Computed values

| crystal | space group | system | theory | result | observed |
|---|---|---|---|---|---|
| TiMnRhGe | - | (110) film, about 13 Å thick | PBEsol | lattice constant a 4.179 Å; lattice constant b 5.910 Å; mean distance to the nearest neighbour 2.520 Å; height between the outermost atoms 10.73 Å | - |
| B2 PdAl | Pm-3m | Sn substituting for Pd, 3.12% Sn | r2SCAN | lattice constant a 3.064 Å; mean distance from the doped site to its 8 nearest neighbours 2.790 Å; change in volume per atom 1.144 % | - |
| niobium monoboride | Fm-3m | - | r2SCAN | lattice constant a 4.609 Å; density 7.036 g/cm³; mean distance to the nearest neighbour 2.305 Å; mean distance from Nb to its 6 nearest neighbours 2.305 Å | NbB (Cmcm): density 7.5 g/cm³ |
| Mg2Cd2Se3Te | C2 | Cu_Cd, with 8.33% copper | r2SCAN | lattice constant a 13.66 Å; lattice constant b 6.129 Å; lattice constant c 6.123 Å; mean distance from the doped site to its 4 nearest neighbours 2.488 Å; change in volume per atom -1.268 % | - |
| ZrTi2GeO8 | C222 | - | HSE06 | lattice constant a 5.350 Å; lattice constant b 9.857 Å; lattice constant c 5.365 Å | - |
| MnFe2Si | Fm-3m | Y substituting for Mn, 1 in 8 | r2SCAN | lattice constant a 5.639 Å; mean distance from the doped site to its 8 nearest neighbours 2.560 Å; change in volume per atom 5.037 % | - |
| Fe2Al3Si | Fd-3m | Ni substituting for Si, 1 in 4 | r2SCAN | lattice constant a 10.66 Å; mean distance from the doped site to its 12 nearest neighbours 2.479 Å; change in volume per atom -0.066 % | - |
| Hf6C5O | C2/m | - | r2SCAN | lattice constant a 5.671 Å; lattice constant b 9.815 Å; lattice constant c 5.667 Å | - |
| Ti4AuInN2 (titanium gold indium nitride) | P-6m2 | Sn_In, 1 out of 4 | r2SCAN | lattice constant a 3.061 Å; lattice constant c 13.66 Å; mean distance from the doped site to its 12 nearest neighbours 3.008 Å; change in volume per atom -0.148 % | - |
| Cd4HgS4Te | Cm | - | r2SCAN | lattice constant a 14.11 Å; lattice constant b 4.267 Å; lattice constant c 10.42 Å | - |
| La2PdNi3As4 (lanthanum palladium nickel arsenide) | P-4m2 | - | r2SCAN | lattice constant a 4.306 Å; lattice constant c 9.523 Å; density 8.086 g/cm³; mean distance to the nearest neighbour 2.581 Å; mean distance from Pd to its 4 nearest neighbours 2.523 Å | - |
| KLaTa2O6 | Fm-3m | - | r2SCAN | lattice constant a 8.041 Å | - |
| Mo4S2SeTe5 | P3m1 | As_S (site 2 of 2), 1 out of 6 | r2SCAN+rVV10 | lattice constant a 3.433 Å; lattice constant c 26.91 Å; mean distance from the doped site to its 3 nearest neighbours 2.552 Å; change in volume per atom -0.426 % | - |
| MgInSiN3 | Cc | - | r2SCAN | lattice constant a 9.888 Å; lattice constant b 5.713 Å; lattice constant c 5.122 Å | - |
| ScAlGe (scandium aluminum germanide) | P4/nmm | - | r2SCAN | lattice constant a 3.876 Å; lattice constant c 7.161 Å; density 4.463 g/cm³; mean distance to the nearest neighbour 2.756 Å; shortest distance between two atoms 2.741 Å | - |
| Sc4AlBiN2 (scandium aluminum bismuth nitride) | Amm2 | - | r2SCAN | lattice constant a 14.32 Å; lattice constant b 3.308 Å; lattice constant c 5.724 Å; density 5.435 g/cm³; mean distance to the nearest neighbour 2.441 Å; mean distance from Al to its 12 nearest neighbours 3.164 Å | - |
| MnFe2Pd4Ni5 | P4/mmm | Pt substituting for Ni (next to 4 Mn and 8 Ni), 20% Pt | PBEsol | lattice constant a 3.712 Å; lattice constant c 11.03 Å; mean distance from the doped site to its 12 nearest neighbours 2.599 Å; change in volume per atom 3.377 % | - |
| K2CuVS4 | Fddd | - | r2SCAN | lattice constant a 5.396 Å; lattice constant b 12.94 Å; lattice constant c 22.71 Å; density 2.688 g/cm³; mean distance to the nearest neighbour 2.460 Å; shortest distance between two atoms 2.165 Å | - |
| NiAuTe4 (nickel gold telluride) | P2/m | - | r2SCAN | lattice constant a 5.333 Å; lattice constant b 3.998 Å; lattice constant c 7.369 Å | - |
| MgPb3S2Se2 | R3m | - | r2SCAN | lattice constant a 4.150 Å; lattice constant c 41.46 Å | - |
| ZrAuGaSn intermetallic | Pmmm | - | r2SCAN | lattice constant a 4.054 Å; lattice constant b 4.238 Å; lattice constant c 4.490 Å | - |
| RuRhPt6 intermetallic | P4/mmm | - | r2SCAN | lattice constant a 3.899 Å; lattice constant c 7.815 Å | - |
| Ti6CSb | R-3 | Sn_Sb, 1 out of 4 | r2SCAN | lattice constant a 8.006 Å; lattice constant c 7.032 Å; mean distance from the doped site to its 12 nearest neighbours 2.950 Å; change in volume per atom 0.172 % | - |
| Hf5Si3 (hafnium silicide) | P63/mcm | Sc_Hf (15-fold site), with 10% scandium | r2SCAN | lattice constant a 7.863 Å; lattice constant c 5.510 Å; mean distance from the doped site to its 15 nearest neighbours 3.187 Å; change in volume per atom 0.611 % | - |
| Cd4Zn4S5Te3 | P3m1 | Se_S (site 5 of 5), 1 out of 15 | r2SCAN | lattice constant a 4.176 Å; lattice constant c 27.45 Å; mean distance from the doped site to its 4 nearest neighbours 2.597 Å; change in volume per atom 0.521 % | - |
| Ba2Ag4Bi3Sb | C222 | Ge substituting for Bi (5-fold site), 1 in 9 | PBEsol | lattice constant a 6.912 Å; lattice constant b 6.875 Å; lattice constant c 11.48 Å; mean distance from the doped site to its 5 nearest neighbours 2.589 Å; change in volume per atom -1.891 % | - |
| Pt2CuZn intermetallic | R-3m | - | r2SCAN | lattice constant a 2.790 Å; lattice constant c 25.02 Å; density 15.34 g/cm³; mean distance to the nearest neighbour 2.629 Å; shortest distance between two atoms 2.625 Å | - |
| gamma-trititanium pentaoxide | C2/c | Hf_Ti (site 2 of 2), 1 out of 12 | r2SCAN | lattice constant a 10.20 Å; lattice constant b 5.044 Å; lattice constant c 7.239 Å; mean distance from the doped site to its 6 nearest neighbours 2.086 Å; change in volume per atom 1.802 % | - |
| GeSi3 | Pmmn | - | HSE06 | lattice constant a 3.888 Å; lattice constant b 7.775 Å; lattice constant c 5.486 Å; density 3.142 g/cm³; mean distance to the nearest neighbour 2.363 Å; shortest distance between two atoms other than H 2.352 Å | - |
| MnNi6Ga | P4/mmm | Fe substituting for Ni (next to 4 Mn and 8 Ni), 1 in 24 | r2SCAN | lattice constant a 3.590 Å; lattice constant c 6.959 Å; mean distance from the doped site to its 12 nearest neighbours 2.533 Å; change in volume per atom 0.789 % | - |
| Co4InO8 (cobalt indium oxide) | F-43m | - | r2SCAN | lattice constant a 8.148 Å; density 5.876 g/cm³; mean distance to the nearest neighbour 1.900 Å; shortest distance between two atoms 1.867 Å | - |
| Cd2Zn6S5Te3 | P3m1 | Al_Zn (site 5 of 6), 1 out of 18 | r2SCAN | lattice constant a 4.080 Å; lattice constant c 27.14 Å; mean distance from the doped site to its 4 nearest neighbours 2.509 Å; change in volume per atom 0.892 % | - |